First-principles data

Within HSE06 on r2SCAN geometries, an O atom (bonded to 2 In and 1 Ga; 3.68 Å from the defect) at interstitial H (charge +1; as a hydroxyl; nearest metals Zn at 2.2 Å, In at 2.6 Å, Ga at 2.7 Å, In at 2.8 Å and Ga at 2.9 Å) in InGaZnO4 (amorphous) (remark: such values missed their lab check; a learned potential made the glass) is found to have an oxygen-17 quadrupolar coupling C_Q of 4.53 MHz.

Within ωB97M-V//ωB97X-D3(BJ), the dissociation of SnH3(NH2)⁺ into SnH3 and NH2⁺ in the gas phase (remark: not checked against measurements) is found to have a 0 K dissociation energy of 5.47 eV.

An O atom (bonded to 4 In; 3.71 Å from the defect) at an O vacancy (charge +2; the missing O was bonded to 4 In; nearest metals In at 2.2 Å, In at 2.4 Å, In at 2.4 Å, In at 2.7 Å and In at 4.0 Å) in In2O3 (amorphous) was studied in HSE06 on r2SCAN geometries (remark: such values missed their lab check; a learned potential made the glass), where its oxygen-17 quadrupolar coupling C_Q equals -1.87 MHz.

vacancy-compensated Mn-doped ZrO2 (monoclinic, P21/c) with 9.38% Mn on cation sites and 4.69% vacancies on O sites (fully relaxed, single Zr29Mn3O61 SQS) was studied in PBEsol (remark: not checked against measurements), where its mean optical dielectric constant equals 5.34.

The etch reaction YF3(s) + 3 H2(g) → YH3(g) + 3 HF(g) of solid YF3 (Pnma) was studied in ωB97M-V//r2SCAN+rVV10 (remark: only r2SCAN+rVV10 has a lab check's verdict), where its overall reaction energy per atom removed equals 11.93 eV.

one nitrogen atom on defect-free free-standing hexagonal bilayer SiO2 (transition-state structure for through-plane transport) was studied in HSE06-D3(BJ) on r2SCAN+rVV10 geometries, where its net spin magnetic moment μ_s equals 3 Bohr magnetons and its calculated Γ-point energy gap E_g in a supercell with 84 sheet atoms equals 5.83 eV.

Within CCSD(T)//ωB97X-D3(BJ), the gas-phase ion-pair dissociation e⁻ + Ir(O)H2 → Ir(O)H⁺ + H⁻ + e⁻ (remark: not checked against measurements; some of this molecule's thresholds have a large triples correction) is found to have a reaction threshold energy from thermochemistry at 0 K of 11.56 eV.

Within r2SCAN+rVV10, the reaction Mg* + 2 Cl* + pyridine(g) → Mg vacancy + MgCl2(py)(g) (py = pyridine) at a top Mg atom (originally bonded to 5 Cl) on MgCl2 surface with (10-14) orientation (1.56 nm² supercell) (remark: not checked against measurements) is found to have an overall reaction energy per atom removed of 1.85 eV.

indium-doped ZrO2 in the polar Pca2_1 phase, In on 6.25% of cation sites with compensating V_O on 1.56% of O sites ((001) thin film under +2% biaxial strain, one quasirandom Zr30In2O63 supercell) was studied in r2SCAN (remark: not checked against measurements), where its a-axis lattice parameter equals 5.391 Å, its unit-cell parameter b equals 5.182 Å and its c-axis length equals 5.057 Å.

Within r2SCAN+rVV10, a 6-atom Ta cluster on Cu(100) (lowest heaped or upright form) is found to have a minimum intra-cluster Ta-Ta bond length of 2.60 Å, a shortest distance to a surface Cu atom of 2.48 Å, a cluster net charge from Bader analysis of 2.06 e, a cluster-projected net spin moment, Hirshfeld scheme of 0.0 Bohr magnetons and a cluster–support adhesion energy, E_adh (gas-phase cluster fixed in the adsorbed geometry as reference, positive for binding) of 15.76 eV.

Within PBEsol, the band of the antisymmetric C-H stretch of CH3 bonded to N (one mode per cell) at the reacting site after the step Si-H* + Hf(NEtMe)4 → Si-NEtMe* + HfH(NEtMe)3 on Si(100)-(2×1), with one H on each dimer atom (1.2 nm² cell) (remark: the product may have lower forms) is found to have an avg. bond length (stretching bonds) of 1.104 Å.

Within HSE06 on r2SCAN geometries, a Ga atom (neighbours O at 1.82, 1.84, 1.85 and 1.89 Å; nearest metal Zn at 2.85 Å; 2.38 Å from the defect) at interstitial H (charge +1; as a hydroxyl; nearest metals Ga at 2.4 Å, Zn at 2.4 Å, Ga at 2.6 Å, In at 2.9 Å and Ga at 3.1 Å) in amorphous InGaZnO_x (In/Ga/Zn molar ratio 1/3/6) (remark: such values missed their lab check; a learned potential made the glass) is found to have a gallium-71 quadrupolar coupling C_Q of 16.8 MHz and a quadrupolar asymmetry of 0.63.